crystal, space group, system, theory, remark, result
ZnMoN2, P63/mmc, -, PET-MAD-S 1.6+D3(BJ) (machine-learned potential), without LO-TO splitting, top optical phonon 752 cm-1
MnIrCoPb, F-43m, at 12 GPa, DFT-PBEsol, -, lowest optical phonon at the zone centre (negative if imaginary) 168.9 cm⁻¹
ordered Cd₀.₆Zn₀.₂Hg₀.₂Se₀.₈Te₀.₂, Cm, -, MACE-MPA-0 (machine-learned potential), -, energy of formation -0.53 eV/atom
BiSbV₂O₈, P2, (100) in-plane biaxial strain of +3%, DFT-HSE06, -, calculated smallest direct gap 3.623 eV